First-principles data

According to scalar-relativistic LDA, an isolated pair of neutral Ge and Tc atoms (lowest electronic state found, relative to the separate atoms) (remark: not checked against measurements) has a V(r = 0.3 Å) of 8652.3 eV, a V(r = 0.35 Å) of 5801.2 eV, a V(r = 0.4 Å) of 4015.9 eV, a V(r = 0.45 Å) of 2893.0 eV, a V(r = 0.5 Å) of 2113.4 eV and a V(r = 0.6 Å) of 1105.9 eV.